DFT results

Formula; Symmetry; Case; Theory; Surface energy [J/m2]
Li2Sr4(O2)5; P21/c; (20-1) surface; r²SCAN; 0.49